* ilmenite-type zinc metatitanate (R-3), +1.6% uniaxial strain along [11-20]: DFT (PBE) energy relative to the unstrained structure 1.473 meV/atom, uniaxial stress (tension positive) 2.983 GPa
* WSSe, sheet, -2.4% biaxial strain in its plane: DFT (PBE) energy relative to the unstrained structure 18.80 meV/atom, avg. in-plane σ_2D (tension > 0) -4.322 N/m
* cassiterite (tin dioxide), +2% biaxial strain in the (001) plane: SevenNet-l3i5 (machine-learned potential) energy relative to the unstrained structure 7.854 meV/atom, average in-plane stress (tensile positive) 4.829 GPa
* SbSI (P21/m), -1% uniaxial strain along [100]: PBE+D3(BJ) energy relative to the unstrained structure 0.309 meV/atom, uniaxial stress (tension positive) -0.308 GPa
* MnCoPtNi (Pmmm), -1.5% biaxial strain in the (001) plane: SevenNet-0 (machine-learned potential) energy relative to the unstrained structure 2.206 meV/atom, average in-plane stress (tensile positive) -2.026 GPa
* Sc3InAlN5 (Cm), +3.6% biaxial strain in the (100) plane: SevenNet-l3i5+D3(BJ) (machine-learned potential) energy relative to the unstrained structure 33.47 meV/atom, average in-plane stress (tensile positive) 12.89 GPa
* Ag3CuNi2Sn2 (Pm), +2% uniaxial strain along [001], other dimensions held: r2SCAN meta-GGA energy relative to the unstrained structure 2.901 meV/atom, uniaxial stress (tension positive) 2.918 GPa
* ordered Ta0.2Nb0.8P (P-6m2), +2% biaxial strain in the (0001) plane: DFT (PBE) energy relative to the unstrained structure 8.966 meV/atom, average in-plane stress (tensile positive) 4.796 GPa
* ordered Zr0.75Ti0.25O2 (Amm2), -1% uniaxial strain along [100]: SevenNet-l3i5 (machine-learned potential) energy relative to the unstrained structure 0.424 meV/atom, uniaxial stress (tension positive) -1.184 GPa
* 4H-silicon carbide, +2.4% biaxial strain in the (0001) plane: r2SCAN meta-GGA energy relative to the unstrained structure 21.07 meV/atom, average in-plane stress (tensile positive) 13.49 GPa
* aluminum hydride (AlH3) (R-3c), -0.8% biaxial strain in the (0001) plane: r2SCAN meta-GGA energy relative to the unstrained structure 0.365 meV/atom, average in-plane stress (tensile positive) -0.571 GPa
* I-gold(I) bromide, -1% biaxial strain in the (110) plane: DFT-LDA (remark: doubtful: it relaxed to a cell whose proportions differ from the given one's by over 8%) energy relative to the unstrained structure 0.421 meV/atom, average in-plane stress (tensile positive) -0.263 GPa
* hexagonal perovskite cesium magnesium chloride, -4.5% biaxial strain in the (0001) plane, other dimensions held: PET-OMAD-S (machine-learned potential) energy relative to the unstrained structure 16.46 meV/atom, average in-plane stress (tensile positive) -2.493 GPa
* SrBaHf2O6 (P4/mmm), -0.8% biaxial strain in the (110) plane: CHGNet 0.3.0 (machine-learned potential) energy relative to the unstrained structure 1.586 meV/atom, average in-plane stress (tensile positive) -2.221 GPa
* HfTi5N6 (P-1), +2.4% biaxial strain in the (100) plane: MACE-MPA-0 (machine-learned potential) energy relative to the unstrained structure 18.66 meV/atom, average in-plane stress (tensile positive) 11.78 GPa
* Ba4MgZnAs4 (I222), -2.25% biaxial strain in the (001) plane, other dimensions held: PET-OMat-S (machine-learned potential) energy relative to the unstrained structure 9.194 meV/atom, average in-plane stress (tensile positive) -2.172 GPa
* magnesium germanium nitride (MgGeN2) (R3m), +1.5% biaxial strain in the (0001) plane, other dimensions held: r2SCAN meta-GGA energy relative to the unstrained structure 5.625 meV/atom, average in-plane stress (tensile positive) 5.215 GPa
* NbSSe, sheet, +0.5% biaxial strain in its plane: PET-OMAD-S (machine-learned potential) energy relative to the unstrained structure 0.533 meV/atom, avg. in-plane σ_2D (tension > 0) 0.519 N/m
* Cu2PbO2 (C2/c), -2.25% biaxial strain in the (001) plane: PET-OMat-S (machine-learned potential) energy relative to the unstrained structure 3.545 meV/atom, average in-plane stress (tensile positive) -1.527 GPa
* Sb4Se3SI4 (Pm), -2% uniaxial strain along [100]: PBE+D3(BJ) energy relative to the unstrained structure 1.133 meV/atom, uniaxial stress (tension positive) -0.577 GPa
* SiO2 (Ima2), +1% biaxial strain in the (001) plane: WC energy relative to the unstrained structure 1.292 meV/atom, average in-plane stress (tensile positive) 1.193 GPa
* ordered Hf0.25Zr0.75O2 (P1), +1.5% uniaxial strain along [001]: DFT (PBE) energy relative to the unstrained structure 1.684 meV/atom, uniaxial stress (tension positive) 3.322 GPa
* B2NP (R3m), -1.6% biaxial strain in the (0001) plane: DFT (PBEsol) energy relative to the unstrained structure 7.560 meV/atom, average in-plane stress (tensile positive) -8.531 GPa
* ScAlGa2N4 (R3m), -0.8% biaxial strain in the (0001) plane: DFT (PBE) energy relative to the unstrained structure 2.252 meV/atom, average in-plane stress (tensile positive) -4.411 GPa
* SnMgO2 (Imma), +3% biaxial strain in the (001) plane: rev-vdW-DF2 energy relative to the unstrained structure 16.31 meV/atom, average in-plane stress (tensile positive) 5.220 GPa
* CdZnSeTe (Pmm2), +2% biaxial strain in the (001) plane, other dimensions held: rev-vdW-DF2 energy relative to the unstrained structure 6.807 meV/atom, average in-plane stress (tensile positive) 1.790 GPa
* PbGeO3 (Pm-3m), -2% uniaxial strain along [001]: SevenNet-0+D3(BJ) (machine-learned potential) energy relative to the unstrained structure 2.483 meV/atom, uniaxial stress (tension positive) -3.500 GPa
* SiSn (Fm-3m), +0.75% biaxial strain in the (001) plane: MACE-MPA-0 (machine-learned potential) energy relative to the unstrained structure 1.153 meV/atom, average in-plane stress (tensile positive) 1.083 GPa
* Na2LiF3 (P-3m1), -1% biaxial strain in the (0001) plane: PET-OMAD-S (machine-learned potential) energy relative to the unstrained structure 0.763 meV/atom, average in-plane stress (tensile positive) -1.145 GPa
* NbWV2O8 (Cmm2), +2.4% biaxial strain in the (100) plane: SevenNet-0 (machine-learned potential) (remark: doubtful: it relaxed to a cell whose proportions differ from the given one's by over 8%) energy relative to the unstrained structure 16.62 meV/atom, average in-plane stress (tensile positive) 9.212 GPa
* Ba2ZrSnO6 (P4/mmm), +1.5% uniaxial strain along [001]: PET-MAD-S 1.6 (machine-learned potential) energy relative to the unstrained structure 2.647 meV/atom, uniaxial stress (tension positive) 3.842 GPa
* MgI2O6 (P3), +1.6% biaxial strain in the (0001) plane: PBE+D3(BJ) energy relative to the unstrained structure 2.352 meV/atom, average in-plane stress (tensile positive) 1.798 GPa